Simulation summary

LDA gives C4Br4S3 (space group P-1) (remark: doubtful) a hole mass (harmonic mean over directions) of 3.579 m_e. SCAN+rVV10 predicts that tetragonal BiSbU (space group P4/nmm) (+3.6% (001) biaxial strain) has a magnetic moment of 0.00 μB per atom. HISS predicts that trigonal Bi$_{2}$O$_{6}$U (space group P-3m1) (under biaxial strain of +3% in the (0001) plane, other dimensions fixed) has a computed smallest direct gap of 3.897 eV and a hole mass (harmonic mean over directions) of 1.819 m_e. HSE06+D3 gives monoclinic As$_{2}$C$_{2}$F$_{12}$N$_{2}$Te$_{4}$ (space group P2$_{1}$/c) (remark: doubtful) a hole mass (harmonic mean over directions) of 5.420 m_e. PET-OMAD-S (machine-learned potential) predicts that monoclinic Hf$_{3}$N$_{6}$Sc$_{2}$Y (space group C2/m) (+3% (010) biaxial strain) has an energy relative to the unstrained cell of 30.32 meV/atom and a mean in-plane stress, positive in tension of 13.21 GPa. SevenNet-l3i5 (machine-learned potential) predicts that cubic CoMo$_{4}$Rh (space group F-43m) has a formation energy of 0.38 eV per atom. r²SCAN predicts that hexagonal Co$_{2}$Cu$_{3}$Ti$_{3}$ (space group P-62m) has a lattice constant a of 6.547 Å, a lattice constant c of 2.854 Å, a density of 7.086 g/cm³ and a mean distance to the nearest neighbour of 2.463 Å. M06-2X predicts that trigonal O$_{9}$Pb$_{3}$SrTa$_{2}$ (space group P-3m1) has a computed band gap of 6.79 eV.